Simulation summary

| formula | symmetry | case | theory | remark | result | measured |
|---|---|---|---|---|---|---|
| ordered InTe0.5S0.5 | - | freestanding sheet | r2SCAN | doubtful | electron affinity 4.03 eV | - |
| NbAsP | C2/m | Cl_{P} center, substituted fraction x = 1/12 | PBEsol | - | substitution energy 0.67 eV | - |
| hexagonal close-packed ruthenium metal | - | Au_{Ru} center, 6.25% Au doping | WC | - | density of states within about 0.4 eV of the Fermi level 0.891 states/eV per atom | - |
| Y2O2Se | P-3m1 | - | PBE0@PBE | - | calculated band gap 3.95 eV | - |
| TiMo3C2Si2 | P3m1 | Fe substituting for Mo (site 2 of 3), 16.7% Fe | PBEsol | - | density of states within about 0.4 eV of the Fermi level 0.512 states/eV per atom | - |
| RhCo | P-6m2 | (11-20)-oriented surface, d_slab = 6.6 Å | RPBE | - | density of states within about 0.2 eV of the Fermi level 1.268 states/eV per atom; spin polarisation near the Fermi level -44.50 %; largest spin moment on one atom 2.074 μB | - |
| ordered InP0.2As0.8 | R3m | - | PBEsol | without LO-TO splitting | highest zone-center phonon frequency 308 cm⁻¹ | - |
| VTaO4 | Cmmm | (1 0 0)-oriented surface, d_slab = 13.2 Å | r2SCAN | - | density of states within about 0.2 eV of the Fermi level 0.333 states/eV per atom; spin polarisation near the Fermi level 91.22 %; largest spin moment on one atom 1.984 μB | - |
| Mg3STe2 | P3m1 | (11-20) surface, 4.4 Å film | PBEsol | - | mean distance to the nearest neighbour 2.548 Å; distance between the film's outermost nuclei 3.060 Å; shortest distance between two atoms 2.348 Å | - |
| ordered K0.2Na0.8Cl | C2/m | - | PBE | doubtful: it relaxed to a cell whose proportions differ from the given one's by over 8% | calculated widest gap near the Fermi level 4.955 eV; calculated gap between filled and empty levels 4.955 eV | - |
| BeGeAs2 | R3m | Si_{Ge} center, substituted fraction x = 1/7 | PBEsol | - | substitution energy -0.14 eV | - |
| rock-salt lead(II) telluride | Fm-3m | (1 1 0)-oriented surface, d_slab = 13.9 Å | PBE | - | ionization potential 4.78 eV | PbTe (Fm-3m): ionisation energy 5 eV (photoemission threshold) |
| Hg5In2Te8 | I-4m2 | neutral Hg interstitial, 30-atom cell, from the pure elements | revPBE+D3 | doubtful: it includes the strain energy of another functional's geometry | formation energy 1.48 eV | - |
| In2GaAsSb2 | Imm2 | (1 0 0)-oriented surface, d_slab = 8.9 Å | HSE06+D3(BJ) | - | calculated smallest direct gap 1.361 eV | - |
| Al2InGa9N12 | Cm | neutral Al_{Ga} center (site 4 of 6), vs. pure elements, 24 atoms/cell | PBEsol | - | formation energy -1.70 eV | - |
| HfZr2TiN2 | Amm2 | - | PBE | - | formation energy -1.25 eV per atom | - |